Calculated properties

crystal  system  method  remark  Zn_Ru–V_Ru pair migration barrier along [2-1-10] [eV]  Zn_Ru–V_Ru pair migration barrier along [01-10] [eV]  migration activation energy Em of interstitial(cy) Zn parallel to [2-1-10] [eV]  migration activation energy Em of interstitial(cy) Zn parallel to [01-10] [eV]
Zn diffusion along the coincidence interface of Ru(0001) with Si-terminated 3C-SiC(111)  near-coincidence 4:3 cell, rotated through 30°, SiC layer under 1.4% and 1.4% in-plane strain  DFT-r2SCAN  this method missed its lab check; an idealized interface  1.80  1.80  1.03  1.03